First-principles data

[GGA-PBE] Ta2O5 (tantalum(V) oxide) (space group Cmmm), (010) facet, 19.7 Å film: VBM depth below vacuum = 5.61 eV
[HSE] rhombohedral antimony(III) iodide, ultrathin sheet, 1 layer: calculated min. direct gap = 2.909 eV; vs measured: bulk SbI3 (R-3): band gap 2.3 eV
[GGA-PBEsol] In3GaO6 (space group R3): atomic volume = 11.9 Å³ per atom
[GGA-PBEsol] rock-salt magnesium selenide, (001) facet, 10.9 Å film: VBM depth below vacuum = 5.41 eV
[RPBE] Ga2Te3 (digallium tritelluride) (space group R-3m), (11-20) facet, 4.1 Å film: calculated min. direct gap = 1.216 eV
[PET-OMat-S (machine-learned potential)] In2Al2P3Bi (space group Pm), neutral Bi-on-In antisite (next to 1 Bi and 3 P), 32-atom cell, from the pure elements: E_f = 1.53 eV
[GGA-PBE] Si2CGe (space group Cm), (010) surface, 8.6 Å film: VBM depth below vacuum = 4.88 eV
[GGA-PBEsol] LaNi2Ge2 (space group I4/mmm), neutral lanthanum monovacancy (V_La), 25-atom cell, from the pure elements: E_f = 4.61 eV
[r²SCAN] Sc6CdIn (space group P-6m2), Al substituting for In, 1 in 6: ΔE_sub = 0.25 eV
[GGA-PBE] TaWMoN3 (space group R3), lead substitutional on tungsten (Pb_W), under +0.75% of biaxial strain in the (0001) plane, 1 in 4: lattice parameter a = 5.068 Å, length of lattice vector c = 8.852 Å, average bond length at the dopant site (6 nearest neighbors) = 2.464 Å, atomic volume change ΔΩ/Ω0 = 3.207 %
[LDA] In3GaSbBi3 (space group Pmm2) (remark: doubtful: it includes the strain energy of another functional's geometry): E_f = 0.04 eV per atom
[rSCAN] Ge2ZrTiO6 (space group I4mm): calculated band gap = 1.83 eV
[rev-vdW-DF2] TiMo3Se3Te5 (space group P3m1), arsenic substitutional on selenium (As_Se) (site 3 of 3), 1 in 9: lattice parameter a = 3.494 Å, length of lattice vector c = 26.92 Å, average bond length at the dopant site (3 nearest neighbors) = 2.547 Å, atomic volume change ΔΩ/Ω0 = -0.201 %
[GGA-PBEsol] w-boron nitride (space group P63mc), (10-10) facet, 6.6 Å film: VBM depth below vacuum = 5.75 eV
[GGA-PBEsol] Nb3AlC2 (space group P63/mmc): density of states N(E) averaged over approximately EF ± 0.4 eV = 0.284 states/eV per atom
[GGA-PBE] full-Heusler Co2FeSi, neutral cobalt monovacancy (V_Co), 32-atom cell: total spin magnetic moment of the cell = 41.45 μ_B, largest atomic spin magnetic moment = 2.802 μ_B